With PW6B95-D3(BJ)//ωB97X-D3(BJ), we obtain for the gas-phase abstraction Sc(Me-amd)Cp2 + H → Sc(CH3NC(CH2)NCH3)Cp2 + H2 (Me-amd: N,N'-dimethylacetamidinate) (remark: the same calculation in ωB97M-V missed its lab check on activation energies) an activation enthalpy at 298 K relative to the separated reactants on the doublet surface of 21.0 kJ mol⁻¹.